Within HSE, Co3N (space group P6322) (remark: doubtful) is found to have a volume of 11.1 Å³/atom.
Within MACE-MPA-0 (machine-learned potential), Zr2PdSb3 (space group P-4m2) is found to have a volume of 22.1 Å³/atom.